Calculated properties

## AsBa2CdP in Ima2
r2SCAN results
formation energy referenced to the Ibam phases of Ba2CdAs2 and Ba2CdP2: 1.935 meV/atom